{"formula": "ScAl7N8", "sg": "Cm", "case": "Ba on Sc's site, an ordered alloy", "xc": "DD-RSH-CAM", "remark": "this method missed its lab check", "transition level above valence band (+2/+1) [eV]": 1.29, "transition level below conduction band (+2/+1) [eV]": 4.72, "transition level above valence band (+1/0) [eV]": 1.88, "transition level below conduction band (+1/0) [eV]": 4.13, "transition level above valence band (0/-1) [eV]": 2.51, "transition level below conduction band (0/-1) [eV]": 3.50}
{"formula": "(001) silicon with a SiO2 overlayer", "case": "Si dangling bond (backed by three Si, a model of the Pb1 centre) near the interface, 0.6 Å into the Si from interface 2, total charge 0, reaction: Si-H + NH3 → Si-NH2 + H2", "xc": "HISS + transition-state theory with a kT/h prefactor", "remark": "one path at one site in one model; an end point may not be fully relaxed; more than one step, with one saddle converged; not checked against measurements", "log10 of the zero-point-corrected reverse rate per second (at 125 °C)": -8.8, "log10 of the zero-point-corrected reverse rate per second (at 400 °C)": 0.3}
{"formula": "reaction SiN(C(CH3)(NCH(CH3)2))(CH(CH3)2)* → iPr-amd* + Si* on Cu(111)", "case": "iPr-amd: N,N'-diisopropylacetamidinate", "xc": "harmonic transition-state theory on optB88-vdW//rev-vdW-DF2", "remark": "the same calculation in rev-vdW-DF2 missed its lab check on barriers", "log10 of the forward rate constant in s⁻¹ (200 °C)": 4.2, "log10 of the forward rate constant in s⁻¹ (300 °C)": 5.6, "log10 of the forward rate constant in s⁻¹ (400 °C)": 6.7, "log10 of the backward rate constant in s⁻¹ (300 °C, per site at unit coverages)": 10.9}
{"formula": "O + Ni system (two neutral atoms in free space)", "case": "collision treated classically, repulsive wall only, lowest state found, as a function of relative translational energy", "xc": "scalar-relativistic r2SCAN", "remark": "not checked against measurements", "momentum-transfer cross section (at 100 eV) [Å²]": 2.04, "momentum-transfer cross section (at 300 eV) [Å²]": 1.18, "momentum-transfer cross section (at 1000 eV) [Å²]": 0.595, "momentum-transfer cross section (at 3000 eV) [Å²]": 0.264}
{"formula": "orthorhombic SrCa2In2Ge", "sg": "Cmcm", "case": "crystal structure from r²SCAN, cell edges a, b, c in order of increasing length", "xc": "HSE06", "ballistic conductance per area (across the (111) plane) [×10¹⁵ S/m²]": 0.342}
{"formula": "[Pt(NH2OH)(H2O)3]²⁺(aq)", "case": "square planar, singlet, ligand bound by 1 amine N, protonated at O on N; ligand, in any protonation state: hydroxylamine", "xc": "ωB97M-V/SMD//B3LYP-D4 with 12 explicit outer waters", "total intrinsic atomic orbital charge on the outer waters [e]": 0.66}
{"formula": "ruthenium", "case": "diffusion of the W_Ru-Va_Ru complex, path: the lowest for long-range travel", "xc": "PBEsol", "remark": "a rival form or path lies close; this method missed its lab check", "migration barrier at a hydrostatic volume change of -1.5% [eV]": 2.537, "migration barrier at a hydrostatic volume change of +1.5% [eV]": 2.358, "migration barrier at -2% biaxial strain in the (001) plane [eV]": 2.566, "migration barrier at +2% biaxial strain in the (001) plane [eV]": 2.278, "migration barrier at -1% strain under uniaxial stress along [100] in the most favourable orientation [eV]": 2.413, "migration barrier at +1% strain under uniaxial stress along [100] in the most favourable orientation [eV]": 2.385}
{"formula": "tetragonal (P42/nmc) Hf0.5Zr0.5O2 doped with 6.25 at.% Ge (cation basis)", "case": "fully relaxed Hf15Zr15Ge2O64 supercell, one special quasi-random structure", "xc": "HSE06 on r2SCAN+rVV10 geometries", "remark": "the same calculation in r2SCAN+rVV10 missed its lab check", "energy relative to the polar Pca21 phase [meV per formula unit]": 2.7}
{"formula": "amorphous SiOCN with 11% H (modelled as Si40O40N18C10H14)", "case": "one Kr atom", "xc": "transition-state theory on r2SCAN+rVV10", "remark": "not checked against measurements; the glass is a bond-switching model; uncertain by an order of magnitude or more; a real film may be far more permeable", "log10 of the permeability in mol/(m s Pa) (dilute gas, 200 °C, median over 5 cells)": -30.8, "log10 of the permeability in mol/(m s Pa) (dilute gas, 400 °C, median over 5 cells)": -25.9}
{"formula": "amorphous mixed oxide of indium, gallium and zinc in the atomic proportions 5:1:6", "case": "Zn atom (bonded to 4 O; 2.52 Å from the defect) at an O vacancy (charge +2; the missing O was bonded to 2 In and 2 Zn; nearest metals Zn at 2.3 Å, In at 2.4 Å, Zn at 2.5 Å, In at 2.6 Å and Zn at 3.0 Å)", "xc": "LAK on r2SCAN geometries", "remark": "such values missed their lab check; a learned potential made the glass", "quadrupole coupling C_Q of ⁶⁷Zn [MHz]": 27.9}
{"formula": "reaction Al(C2H5)2(EtCp)* → Al(C2H5)2* + (EtCp)* on Al-terminated RuAl(100)", "xc": "harmonic transition-state theory on RPBE//rev-vdW-DF2", "remark": "no saddle, and the path may rise further", "log10 of the forward rate constant in s⁻¹ (200 °C)": 12.7, "log10 of the forward rate constant in s⁻¹ (300 °C)": 12.7, "log10 of the forward rate constant in s⁻¹ (400 °C)": 12.7, "log10 of the backward rate constant in s⁻¹ (300 °C, per site at unit coverages)": 8.3, "log10 of the reaction probability per collision from the gas (300 °C)": -8.3}
{"formula": "pseudomorphic Ti on clean TaC(100)", "case": "1 monolayer", "xc": "r2SCAN+rVV10", "work function [eV]": 3.87, "shortest distance from the first layer to substrate C [Å]": 2.04, "Bader charge per atom of the first layer [e]": 0.64, "magnitude of the top layer's Hirshfeld spin moment per atom [μB]": 1.14, "top layer's d-band centre relative to the Fermi level [eV]": 1.11}
{"formula": "baddeleyite-type hafnium oxide", "case": "vacancy–hydrogen defect pair (Va_O–H_i), charge -2, at a 4-fold site of O, C1 symmetry, atom: the defect's H, with 3 Hf and 3 O as neighbours", "xc": "r²SCAN", "on-site force constant (stiffest axis, with all other atoms held) [eV/Å²]": 8.30, "on-site force constant (middle axis, with all other atoms held) [eV/Å²]": 5.33, "on-site force constant (softest axis, with all other atoms held) [eV/Å²]": 2.38, "harmonic zero-point energy with H less that with D [meV]": 63}
{"formula": "N substituting for O at the 180° domain wall on (100) in tetragonal PbTiO3", "case": "a, b lattice-matched to SrTiO3, defect charge -1 e, position (0.5, 0.5, 0) in fractions of the non-polar parent unit cell, 1 defect/65 Å² of domain wall, wall constrained to stay flat while moving", "xc": "r2SCAN+rVV10", "remark": "not checked against measurements; uncorrected for its images' field, which can attract the wall", "barrier for the wall to step through the defect (easier direction) [eV]": 0.232, "barrier for the wall to step through the defect (harder direction) [eV]": 0.233, "highest overall climb for the wall to pass the defect (easier direction) [eV]": 0.467, "highest overall climb for the wall to pass the defect (harder direction) [eV]": 0.468}
{"formula": "TiSi2", "sg": "Fddd", "case": "slip by [010] on (001), between atomic planes 2.13 Å apart, axes b < a < c", "xc": "PBEsol on r2SCAN geometries", "remark": "not checked against measurements", "unstable stacking fault energy (relaxed only along the normal) [mJ/m²]": 2018}
{"formula": "gaseous PtBr2", "case": "name: platinum dibromide", "xc": "B2GP-PLYP-D3(BJ)//ωB97X-D3(BJ)", "remark": "not checked against measurements", "vertical ionization energy [eV]": 10.09, "vertical electron affinity [eV]": 3.47, "adiabatic electron affinity [eV]": 3.57, "anion vertical detachment energy [eV]": 3.75}
{"formula": "second transition state in the aqueous cleavage of the Si-Br bond of SiH3-Br by water (helped by HF)", "case": "3 further explicit waters, etchant at 1 mol/L, associative path; at this point: Si-Br breaks and 2 H transfers", "xc": "ωB97M-V/SMD//B3LYP-D4", "Si-Br Wiberg bond order (bond to the leaving group)": 0.29, "intrinsic atomic orbital charge on the central Si [e]": 0.92, "intrinsic atomic orbital charge on the leaving Br [e]": -0.72}
{"formula": "fluorinated monoclinic-phase ZrO2(-111) in a rearranged configuration carrying F, with O atoms replaced at an areal density of 0.8 nm⁻², each by 2 F", "case": "A = 1.33 nm² per surface cell", "xc": "HSE06//r2SCAN+rVV10", "remark": "a rebuilt layer, which a real surface needn't reach", "highest occupied level of the slab's upper half (relative to vacuum) [eV]": -10.48, "lowest unoccupied level of the slab's upper half (relative to vacuum) [eV]": -4.03}
{"formula": "gaseous CH2FBr⁺", "case": "doublet, cation of: bromofluoromethane", "xc": "ωB97X-D3(BJ)", "Hirshfeld charge on the C atom [e]": 0.14, "Hirshfeld charge on each H atom [e]": 0.12, "Hirshfeld charge on the F atom [e]": 0.00, "Hirshfeld charge on the Br atom [e]": 0.62, "Hirshfeld spin population on the C atom": 0.04, "Hirshfeld spin population on each H atom": 0.02}
{"formula": "cubic indium arsenide", "sg": "F-43m", "case": "Bi_As at the (111) intrinsic stacking fault, net charge 0 e", "xc": "r2SCAN (VASP)", "Bader charge of Bi (on the site nearest the fault plane) [e]": -0.4, "shortest Bi-In distance (on the site nearest the fault plane) [Å]": 2.839, "displacement of Bi off its site (on the site nearest the fault plane) [Å]": 0.01, "Bader charge of Bi (far from the fault) [e]": -0.4, "shortest Bi-In distance (far from the fault) [Å]": 2.836, "displacement of Bi off its site (far from the fault) [Å]": 0.01}
{"formula": "hexagonal cobalt", "sg": "P6_3/mmc", "case": "(0001) cleavage through a layer of substitutional Ge on Co sites, Γ_Ge = 4.78 nm⁻² (1 per 4 primitive 2D cells), cell charge q = 0, cut between atomic planes spaced by 1.98 Å, post-cleavage state with Ge on the geometry-optimized surface", "xc": "PBEsol", "work function (of the face with Ge) [eV]": 4.8}
{"formula": "α-alumina", "case": "molybdenum at an interstitial site", "xc": "r2SCAN with HSE06 band edges", "remark": "a lower state may be missing; less sure for a partly filled d or f shell; an unsure finite-size correction; the host's gap may be too narrow; the guest may have taken a host atom's site", "transition level above valence band (+5/+4) [eV]": 1.24, "transition level below conduction band (+5/+4) [eV]": 6.87, "transition level above valence band (+4/+3) [eV]": 2.44, "transition level below conduction band (+4/+3) [eV]": 5.66, "transition level above valence band (+3/+2) [eV]": 4.49, "transition level below conduction band (+3/+2) [eV]": 3.62}
{"formula": "an extra H atom in amorphous Ti37Al27C36", "case": "mean over cells, most stable site half filled in equilibrium with ideal H2 gas", "xc": "PBEsol on rescaled r2SCAN geometries", "remark": "not checked against measurements; a learned potential made the glass", "log10 of the gas pressure in bar (25 °C)": -11.3, "log10 of the gas pressure in bar (100 °C)": -7.6, "log10 of the gas pressure in bar (400 °C)": -1.1}
{"formula": "SiO on Si-terminated NbSi2(10-12)", "xc": "rev-vdW-DF2", "shortest bond from adsorbate O to surface Si [Å]": 1.74, "shortest bond from adsorbate O to surface Nb [Å]": 2.23, "shortest bond from adsorbate Si to surface Si [Å]": 2.58, "shortest bond from adsorbate Si to surface Nb [Å]": 2.76, "O-Si bond length within the adsorbate [Å]": 1.78}
{"formula": "magnesium oxide", "case": "sodium–vacancy defect pair (Na_Mg–Va_Mg), charge-state-specific ground-state geometry", "xc": "HSE06", "remark": "not checked against measurements", "relaxation volume (charge 0) [Å³]": 7.6}
{"formula": "amorphous mixed oxide of indium, gallium and zinc in the atomic proportions 3:1:2", "case": "O atom (bonded to 3 In and 1 Ga; 3.66 Å from the defect) at an O vacancy holding two H (charge +2; as one H on metal and a hydroxyl; the missing O was bonded to 1 In, 1 Ga and 2 Zn; nearest metals Zn at 1.7 Å, Ga at 2.0 Å, Zn at 2.1 Å, In at 3.0 Å and Ga at 3.4 Å)", "xc": "HSE06 on r2SCAN geometries", "remark": "such values missed their lab check; a learned potential made the glass; includes a lasting rearrangement of the glass", "quadrupole coupling C_Q of ¹⁷O [MHz]": -2.62}
{"formula": "HF2⁻-induced splitting of the Si–N bond of the water-solvated silicon nitride cluster SiF3-NH2", "case": "3 additional explicit water molecules, 1 M etchant, associative mechanism, second alternative to the lowest pathway found", "xc": "ωB97M-V/C-PCM//B3LYP-D4", "remark": "this method missed its lab check; rough, as a constrained structure stands in for a saddle; ωB97M-V's Si-N barriers are far below those from measured etch rates", "Gibbs energy barrier at 25 °C (largest rise from the reactants or any minimum reached first) [kJ/mol]": 56.5}
{"formula": "the Si-terminated fluorite CoSi2(111) / 8.2 N atoms per nm² / Si-terminated fluorite CoSi2(111) junction", "case": "listed from the bottom up, close-packed rows parallel, the two leads twinned", "xc": "r²SCAN", "remark": "an idealized interface; a lower structure may exist", "mean Bader charge of the interlayer's N atoms [e]": -2.46, "shortest N-Si distance [Å]": 1.73, "shortest N-Co distance [Å]": 3.01}
{"formula": "gas-phase reaction AsH → As + H", "xc": "r2SCAN-D4//PBE0-D3(BJ)", "bond dissociation enthalpy at 298 K [kJ/mol]": 278.3}
{"formula": "CH3CH2I* dissociation to C2H5* + I* at the (111) surface of iridium", "xc": "rev-vdW-DF2", "remark": "further bonds break past the saddle", "C-I distance in the transition state (breaking bond) [Å]": 2.57, "magnitude of the transition state's imaginary frequency (rigid slab) [cm-1]": 83, "net Bader charge on the adsorbate in the transition state [e]": 0.25, "zero-point correction to the forward barrier [eV]": -0.10}
{"formula": "InF3(01-12) surface", "case": "reaction InI2* + F* → In vacancy + InFI2(g) at a top In atom (originally bonded to 6 F), A = 1.17 nm² per surface cell", "xc": "HSE06-D3(BJ)//r2SCAN+rVV10", "remark": "not checked against measurements; a state may be metastable", "desorption energy of the etch product [eV]": 3.66}
{"formula": "cubic rhodium", "sg": "Fm-3m", "case": "interstitial carbon diffusion", "xc": "r2SCAN+rVV10 + harmonic transition-state theory on rescaled r2SCAN geometries and vibrations", "remark": "the same calculation in r2SCAN missed its lab check on diffusivities", "log10 of the diffusivity in m²/s (100 °C)": -28.9, "log10 of the diffusivity in m²/s (400 °C)": -18.8, "log10 of the diffusivity in m²/s (800 °C)": -14.1, "activation energy of diffusion (Arrhenius slope at 400 °C) [eV]": 1.69, "log10 of the diffusion prefactor D0 in m²/s (400 °C)": -6.2}